{"formula": "bare Mo(110)", "case": "surface Mo atom (bonded to 10 Mo, and to C of the adsorbate; level with the adsorbate-free surface's top heavy atom; one of 2 alike) beside intact adsorbed aniline, coverage 0.89 per nm²", "xc": "r2SCAN ΔSCF on r2SCAN+rVV10 geometries", "remark": "its lab check passed, but had no case like this", "core-level Mo 3d5/2 binding energy (from the Fermi level, calibrated to one measured line) [eV]": 227.70, "core-level Mo 3d5/2 binding-energy shift (relative to the substrate's own line) [eV]": -0.20, "initial-state part of the Mo 3d5/2 shift (relative to the substrate's own line) [eV]": -0.10, "final-state (screening) part of the Mo 3d5/2 shift (relative to the substrate's own line) [eV]": -0.10}